DFT results

## orthorhombic Ti2C in No. 60
DFT (PBEsol) results
DOS near E_F (about ±0.4 eV): 0.772 states/eV per atom
energy per atom referenced to the Fd-3m structure: 56.78 meV per atom

## tetragonal Tl4HgCd3Cl4 in No. 121, +1.2% (001) biaxial strain
r2SCAN-L results
remark: doubtful
DOS near E_F (about ±0.4 eV): 0.093 states/eV per atom